Computed values

A neutral yttrium-on-scandium antisite defect (Y_{Sc}) in CuScY [I4mm] (27-atom host supercell) was studied in r²SCAN, where its average outward breathing displacement of the defect's nearest neighbours equals 0.129 Å and its maximum displacement of a host atom from its unrelaxed position equals 0.130 Å.
Within r²SCAN+SOC, Pb substituting for In (site 1 of 2) in ScIn4GaN6 [P3] (1 in 12) (remark: doubtful: it includes the strain energy of another functional's geometry) is found to have a substitution energy of 2.47 eV.
Within HISS, MoNbTi2C4 [R-3m] is found to have a density of states within about 0.2 eV of the Fermi energy of 0.284 states/eV per atom.
Within MGGAC, the (10-10) surface of NiMg [P63/mmc] (12.9 Å thick film) is found to have a density of states within about 0.2 eV of the Fermi energy of 0.580 states/eV per atom.
Ir2FeCr [Pmm2] was studied in r²SCAN, where its a-axis length equals 2.654 Å, its b equals 4.131 Å and its c-axis length equals 4.548 Å.
The (001) surface of InKS [Cmcm] (15.0 Å thick film) was studied in HSE (remark: doubtful: it includes the strain energy of another functional's geometry), where its surface energy σ equals 0.20 J/m2.
Within r²SCAN, the (10-11) surface of AuRh2Y4 [R-3m] (8.2 Å thick film) is found to have a mean distance to the closest neighbouring atom of 2.768 Å, a separation of the film's two opposite outermost atomic planes of 6.678 Å and a min. internuclear distance of 2.517 Å.
InScY2N4 [Cmmm] was studied in WC, where its calculated maximum gap around the Fermi energy equals 0.739 eV and its calculated occupied-unoccupied gap equals 0.739 eV.
Within GGA-PBEsol, hafnium incorporated on the vanadium sublattice (Hf_{V}) in a sheet of CdV2Br6 (1/10 substitution) is found to have a substitution energy of -0.40 eV.
A neutral gallium interstitial (Ga_{i}) in GaIn4Hf2 [P4/mbm] (supercell size: 28 atoms, reference: pure elements) was studied in r²SCAN, where its E_f equals 0.66 eV.
Within HISS, Ga4YLaCa2Ge4 [C2/m] is found to have a density of states within about 0.4 eV of the Fermi energy of 0.276 states/eV per atom.
Within LDA, phosphorus incorporated on the oxygen sublattice (P_{O}) (3-fold site) in beta-zinc molybdate (1/32 substitution) is found to have a calculated maximum gap around the Fermi energy of 0.983 eV and a calculated occupied-unoccupied gap of 0.000 eV. When undoped ZnMoO4 (wolframite, P2/c) is measured, the band gap is 3.22 eV.
The neutral magnesium vacancy (Vac_{Mg}) (site 2 of 3) in VMg6CaO8 [P4/mmm] (supercell size: 32 atoms, reference: pure elements) was studied in BLYP (remark: doubtful: it includes the strain energy of another functional's geometry), where its E_f equals 2.43 eV.
Within GGA-PBEsol, strontium incorporated on the potassium sublattice (Sr_{K}) in KNaNb2O6 (potassium sodium niobate) [Pm] (1/4 substitution) (remark: doubtful) is found to have a substitution energy of -2.47 eV.
Within HSE, Mn2NiCoCa6O12 [R32] (remark: not the ground state; doubtful: it includes the strain energy of another functional's geometry) is found to have a mixing energy relative to Ca3CoMnO6 and Ca3NiMnO6 in the R-3c structure of 0.228 meV/atom.
Within GGA-PBEsol, Hf3Pd2CuZn3 [P-62m] is found to have a density of states within about 0.4 eV of the Fermi energy of 0.602 states/eV per atom.
Within HSE, the (100) surface of Cu8Se [I4/mmm] (11.7 Å thick film) is found to have a calculated VBM–CBM gap of 0.00 eV.
Within GGA-PBEsol, the (11-20) surface of FeCuSb [R3m] (6.1 Å thick film) (remark: doubtful: the cells may differ in a second way, such as a distortion that only some of them made, so their differences needn't come from the stated change) is found to have an E_vac − EF of 4.65 eV.
A neutral Ti-on-Te antisite (next to 3 Mn) in TiMnTe4 [P-3m1] (24-atom cell) was studied in PBEsol+DMFT, where its maximum PM-phase persistent d-shell moment equals 3.241 Bohr magnetons and its largest instantaneous d-electron local moment equals 3.437 Bohr magnetons.
Within LDA, the (101) surface of Pu2Pd2In [P4/mbm] (6.9 Å film) (remark: not the ground state) is found to have a magnetic moment per atom of 2.24 μB per atom.
BeTe [F-43m] was studied in GGA-PBEsol, where its mean atomic volume equals 22.0 Å³/atom.
Within HSE12s, the (100) surface of AlGa2In2Sb5 [I-4m2] (4.4 Å thick film) is found to have an E_vac − E_CBM of 3.81 eV.
Within SevenNet-0 (machine-learned potential), Mo6Ta [I4/mmm] is found to have a Hill-averaged shear modulus GH of 28.82 GPa, a VRH Young's modulus of 82.50 GPa, a c11 of 267.2 GPa, a c12 of 180.5 GPa, a c13 of 168.8 GPa and a c33 of 237.4 GPa.
Within HSE12, a (11-20) film of Li2TlAsI6 (about 11 Å thick (on the ordered crystal's own axes)) is found to have a calculated lowest direct band-gap energy E_dir of 2.545 eV.